First-principles data

Ru4PtGa5 (P4/mmm) by r2SCAN -> volumetric mass density 11.49 g/cm³, average distance from each atom to its closest neighbor 2.583 Å, cell parameter a 3.027 Å, cell length c 14.95 Å, mean distance d$_{avg}$ of the 14 nearest atoms from the Pt site 2.829 Å
La2HfRh4Pb3 (P-4m2) by r2SCAN -> volumetric mass density 10.87 g/cm³, average distance from each atom to its closest neighbor 2.832 Å, cell parameter a 4.452 Å, cell length c 11.48 Å, avg. 1NN shell distance (Pb site) 2.692 Å